Simulation summary

- a-HfO2 on a-SiO2, O atom (bonded to 3 Hf at 1.97 to 2.09 Å; 3.8 Å from the defect's centre; 3.2 Å into the amorphous HfO2 from the other interface) at an O vacancy (charge +1; spin moment 1 μB; 5.5 Å into the amorphous HfO2 from the interface) in a stack: r²SCAN ΔSCF on HSE06 geometries (remark: atoms' shifts narrowly missed their lab check; one small model of the interface; the mean of any spin-split line) defect-induced shift in the O 1s binding energy of the same atom 0.26 eV
- a-GaZnO (Ga:Zn = 1:2), O atom (neighbours Ga at 1.87 Å (which has 4 O), Zn at 1.97 Å (4 O), Zn at 2.03 Å (4 O), Zn at 2.43 Å (5 O); 2.29 Å from the defect) at an O vacancy (charge +2; the missing O was bonded to 1 Ga and 2 Zn; nearest metals Zn at 2.0 Å, Ga at 2.0 Å, Zn at 2.2 Å, Ga at 3.2 Å and Zn at 3.2 Å): HSE06 ΔSCF on r²SCAN geometries (remark: not checked against measurements; a learned potential made the glass; includes a lasting rearrangement of the glass; without the cell's charged background, about 0.2 eV higher per unit of positive charge) core-electron binding energy shift ΔCEBE of O 1s from the O mean in the defect-free film 0.14 eV
- amorphous InGaZnO4 of low density (5.24 g/cm³), O atom (neighbours Ga at 1.94 Å (which has 3 O), Zn at 1.95 Å (4 O), In at 2.04 Å (5 O); 2.61 Å from the defect) at an O vacancy with one H 2.1 Å away (charge -1; as H on metal; the missing O was bonded to 2 Ga and 1 Zn; the metals nearest to the vacant site are Ga at 1.4 Å, Ga at 1.4 Å, Zn at 1.9 Å, Ga at 3.8 Å and In at 3.8 Å): LAK ΔSCF on r²SCAN geometries (remark: not checked against measurements; a learned potential made the glass; metals trap two of the electrons, and in HSE06 such forms are almost never as stable as charge +1; without the cell's charged background, about 0.2 eV higher per unit of positive charge) core-electron binding energy shift ΔCEBE of O 1s from the O mean in the defect-free film -0.48 eV
- SiO2 on the polar planes of GaN, added O atom (bonded to 1 N at 1.49 Å and 1 Ga at 1.79 Å with an angle of 95°; 0.2 Å into the amorphous SiO2 from the interface at the Ga face (0001) of GaN) at a Ga dangling bond (backed by three N) with added O (charge +1; 0.3 Å into the GaN from the interface at the Ga face (0001) of GaN) in a stack: r²SCAN ΔSCF on HSE06 geometries (remark: atoms' shifts narrowly missed their lab check; one small model of the interface) O 1s BE shift (reference: mean peak position inside the amorphous SiO2, defect absent) 0.32 eV
- a-GaZnO (Ga:Zn = 5:1), O atom (neighbours Ga at 1.85 Å (which has 4 O), Ga at 1.88 Å (4 O), Ga at 1.93 Å (4 O); 2.43 Å from the defect) at an O vacancy (charge +2; the missing O was bonded to 3 Ga; nearest metals Ga at 2.0 Å, Ga at 2.1 Å, Ga at 2.7 Å, Ga at 2.7 Å and Zn at 3.2 Å): r²SCAN ΔSCF (remark: not checked against measurements; a learned potential made the glass; without the cell's charged background, about 0.2 eV higher per unit of positive charge) core-electron binding energy shift ΔCEBE of O 1s from the O mean in the defect-free film 0.88 eV
- amorphous Al2O3 on β-Ga2O3(-201), O atom (bonded to 3 Al at 1.77 to 1.83 Å; 4.0 Å from the defect's centre; 3.0 Å into the amorphous Al2O3 from the interface) at an O vacancy (charge +2; 2.6 Å into the amorphous Al2O3 from the interface) in a stack: r²SCAN ΔSCF on HSE06 geometries (remark: atoms' shifts narrowly missed their lab check; one small model of the interface; the glass has partly ordered; includes a wider rearrangement of the stack) defect-induced shift in the O 1s binding energy of the same atom 1.56 eV
- bare β-Si3N4 (0001) surface, O atom (bonded to H and O; donating an H bond to N) of intact adsorbed H2O2, coverage 0.67 per nm²: HSE06 ΔSCF on r²SCAN+rVV10 geometries (remark: not checked against measurements; the surface is metastable, as it has a lower form; at best metastable, as a reacted form is lower; less sure, as electrons probably drifted into a level that the hole pulls down) O 1s core-level shift (CLS) referenced to the O with H and O as bonded neighbors in isolated gas-phase H2O2 -2.15 eV
- clean, distorted cubic TaN(100) surface, O atom (bonded to C, and to Ta of the surface; one of 2 alike) of intact adsorbed CO2, coverage 0.65 per nm²: r²SCAN ΔSCF on r²SCAN+rVV10 geometries (remark: not checked against measurements; the thin slab distorts; the surface is metastable, as it has a lower form; the slab is probably too thin, so it may be 0.4 eV off; a bond of the surface opens) ΔBE(O 1s) vs. O bonded to C in CO2(g) (adsorbate-free surface work function Φ added) -7.02 eV, O 1s BE shift, initial-state part (adsorbate-free surface WF added, reference: O bonded to C in gas-phase CO2) -2.62 eV, O 1s BE shift due to final-state effects, referenced to O bound to C in CO2 vapor (WF of the adsorbate-free surface added to the BE) -4.40 eV
- hydroxylated hexagonal La2O3(0001) (10.0 OH/nm²), O atom (in CHO2; bonded to C, and to La of the surface; accepting an H bond from O) of the adsorbed product of the step OH* + HCOOH → O2CH* + H2O, coverage 0.83 per nm²: HSE06 ΔSCF on r²SCAN+rVV10 geometries (remark: its lab check passed, but had no case like this; one of several forms of this termination; the surface is metastable, as it has a lower form; the substrate's O line converged slowly; the product may have lower forms; a little less sure, as it converged slowly) O 1s binding energy shift relative to the substrate peak 3.89 eV
- amorphous Al2O3 on amorphous InGaZn4O7, O atom (bonded to 2 Al at 1.85 to 1.98 Å and 2 Zn at 2.03 to 2.05 Å; 2.2 Å from the defect's centre; 0.3 Å into the amorphous Al2O3 from the interface) at an O vacancy (charge +2; 0.1 Å into the amorphous Al2O3 from the interface) in a stack: PBEsol ΔSCF on HSE06 geometries (remark: atoms' shifts narrowly missed their lab check; one small model of the interface; includes a wider rearrangement of the stack) O 1s BE shift (reference: mean peak position inside the amorphous Al2O3, defect absent) 0.31 eV, O 1s ΔBE (initial-state part, ref. mean BE inside a-Al2O3 without the defect) 1.06 eV, O 1s CLS, screening part (ref. mean line inside defect-free a-Al2O3) -0.75 eV
- amorphous SiO2 on an amorphous InGaZnO4 substrate (structural model 2), O atom (bonded to 2 Ga at 1.90 to 1.94 Å, 1 In at 2.17 Å and 1 Zn at 2.28 Å; 2.9 Å from the defect's centre; 1.7 Å into the amorphous InGaZnO4 from the interface) at an O vacancy with added N (charge -1; 2.2 Å into the amorphous InGaZnO4 from the interface) in a stack: HSE06 ΔSCF (remark: atoms' shifts narrowly missed their lab check; one small model of the interface; includes a wider rearrangement of the stack) defect-induced shift in the O 1s binding energy of the same atom -0.69 eV
- amorphous indium gallium zinc oxide with an atomic ratio of In:Ga:Zn = 1:3:2, O atom (of a hydroxyl; neighbours Ga at 1.91 Å (which has 5 O), Zn at 2.07 Å (5 O); H at 0.971 Å; 0.97 Å from the defect) at interstitial H (charge +1; as a hydroxyl; nearest metals Ga at 2.3 Å, Ga at 2.4 Å, Zn at 2.5 Å, Zn at 2.9 Å and Ga at 3.1 Å): LAK ΔSCF on r²SCAN geometries (remark: a learned potential made the glass; includes a lasting rearrangement of the glass; without the cell's charged background, about 0.2 eV higher per unit of positive charge) core-electron binding energy shift ΔCEBE of O 1s from the O mean in the defect-free film 0.84 eV
- a-InGaO (In:Ga = 1:2), O atom (of a hydroxyl; neighbours Ga at 1.87 Å (which has 4 O), Ga at 1.96 Å (6 O); H at 0.976 Å; 0.98 Å from the defect) at interstitial H (charge +1; as a hydroxyl; nearest metals Ga at 2.4 Å, Ga at 2.5 Å, In at 3.0 Å, Ga at 3.2 Å and Ga at 3.3 Å): r²SCAN ΔSCF (remark: a learned potential made the glass; includes a lasting rearrangement of the glass; without the cell's charged background, about 0.2 eV higher per unit of positive charge) core-electron binding energy shift ΔCEBE of O 1s from the O mean in the defect-free film 1.57 eV
- SiO2/4H-SiC structure with polar interfaces, O atom (bonded to 2 Si at 1.60 to 1.61 Å with an angle of 150°; 3.1 Å from the defect's centre; 3.6 Å into the amorphous SiO2 from the interface at the Si face (0001) of 4H-SiC) at an O vacancy with added 2 H (charge 0; 1.0 Å into the amorphous SiO2 from the interface at the Si face (0001) of 4H-SiC) in a stack: PBEsol ΔSCF on HSE06 geometries (remark: atoms' shifts narrowly missed their lab check; one small model of the interface) defect-induced shift in the O 1s binding energy of the same atom -0.15 eV, initial-state term of ΔE_B(O 1s) relative to the same atom in the defect-free model -0.15 eV, final-state relaxation contribution to the O 1s BE shift vs. the same atom with no defect 0.00 eV
- orthorhombic Hf0.5Zr0.5O2 MIM structure (W(001) electrodes, O excess of 6.0 atoms/nm²), O atom (bonded to 3 W at 2.08 to 2.29 Å and 1 Zr at 2.22 Å; 1.4 Å from the defect's centre; 0.3 Å outside the electrode's outer plane that the polarization points towards) at a W vacancy (in the electrode's outer plane that the polarization points towards) in a stack: r²SCAN ΔSCF (remark: atoms' shifts narrowly missed their lab check; one small model of the interface; the stack has a lower, rebuilt form; includes a wider rearrangement of the stack; atoms move off their sites) defect-induced shift in the O 1s binding energy of the same atom -0.62 eV
- amorphous indium gallium zinc oxide with an atomic ratio of In:Ga:Zn = 3:1:2, hydroxyl's O at an O vacancy holding two H (charge +2): r²SCAN ΔSCF (remark: a learned potential made the glass; without the cell's charged background, about 0.2 eV higher per unit of positive charge; some sites include a lasting rearrangement of the glass) mean shift in O 1s core-electron binding energy (ΔCEBE) across 7 sites, measured from the oxygen average in the defect-free film 1.46 eV, ΔBE(O 1s) relative to the O mean in the defect-free film (min of 7 sites) 1.20 eV, ΔBE(O 1s) relative to the O mean in the defect-free film (max of 7 sites) 2.10 eV